First-principles data

We ran GGA-PBEsol on a neutral In vacancy in YZnIn2 (space group P4/mmm) (32-atom cell, from the pure elements) and found that its defect formation energy is 1.66 eV.

We ran r²SCAN on a neutral Co_Ge center in rhombohedral Hf4Co7Ge3Si3 (space group R3m) (34 atoms per supercell, pure elements as reference) (remark: doubtful: the cells may be in different spin or electronic states, so their differences needn't come from the stated change) and found that its defect formation energy is 1.04 eV.

When a neutral V_Se center (site 5 of 6) in trigonal Ga8TeSe6S (space group P3m1) (48 atoms per supercell, pure elements as reference) is calculated with PET-OMAD-S+D3(BJ) (machine-learned potential), the defect formation energy is 2.66 eV.

When a neutral V_Pt center (4-fold site) in tetragonal Ca2RuPt3Si4 (space group P-4m2) (40 atoms per supercell, pure elements as reference) is calculated with PET-MAD-S 1.6 (machine-learned potential), the defect formation energy is 3.19 eV.

When a neutral Cd-on-Te antisite (next to 4 Cd) in Cd5Zn3Se6Te2 (space group R3m) (48-atom cell, from the pure elements) is calculated with optB88-vdW (remark: doubtful: it includes the strain energy of another functional's geometry), the defect formation energy is 1.82 eV.

We ran GGA-PBEsol on a neutral Pt_Rh center in tetragonal RhPt (space group I4_1/amd) (Pt-rich case, periodic cell with 32 atoms) and found that its defect formation energy is 0.02 eV.

We ran r²SCAN on a neutral Sb_As center (site 1 of 4) in monoclinic Al7As4Sb3 (space group Cm) (28 atoms per supercell, pure elements as reference) and found that its defect formation energy is 0.73 eV.

When a neutral Fe_V center in rhombohedral V3FeGaSe8 (space group R3m) (26 atoms per supercell, pure elements as reference) is calculated with GGA-PBEsol, the defect formation energy is 1.21 eV.

When a neutral Te-on-Se antisite in GeSeTe (space group C2) (36-atom cell, from the pure elements) is calculated with optPBE-vdW (remark: doubtful: it includes the strain energy of another functional's geometry), the defect formation energy is 0.51 eV.

When a neutral v_V center in triclinic NiSe2V2O10 (space group P-1) (30 atoms per supercell, pure elements as reference) is calculated with SCAN+rVV10 (remark: doubtful: it includes the strain energy of another functional's geometry), the defect formation energy is 14.05 eV.

We ran r2SCAN+D3(BJ) on a neutral O_i center in orthorhombic PdAu3 (space group Pmm2) (Au-rich case, periodic cell with 32 atoms) and found that its defect formation energy is 1.56 eV.

When a neutral Cu vacancy in CuFeI4 (space group C2) (36-atom cell, from the pure elements) is calculated with MACE-MPA-0 (machine-learned potential), the defect formation energy is 0.47 eV.

We ran r²SCAN on a neutral Zn_Nb center in tetragonal TiNbPdZn (space group P4mm) (32 atoms per supercell, pure elements as reference) and found that its defect formation energy is 0.03 eV.

When a neutral Mg_Zn center in hexagonal Mg7Zn (space group P-6m2) (Zn-rich case, periodic cell with 48 atoms) is calculated with HSE (remark: doubtful: it includes the strain energy of another functional's geometry), the defect formation energy is 0.12 eV.

When a neutral La vacancy in La4Ge3 (space group I-43d) (28-atom cell, Ge-rich) is calculated with SevenNet-0 (machine-learned potential), the defect formation energy is 0.53 eV.

When a neutral V_Pb center (site 1 of 2) in triclinic PbSnSe2 (space group P-1) (24 atoms per supercell, pure elements as reference) is calculated with r²SCAN (remark: doubtful: the cells may differ in a second way, such as a distortion that only some of them made, so their differences needn't come from the stated change), the defect formation energy is 1.23 eV.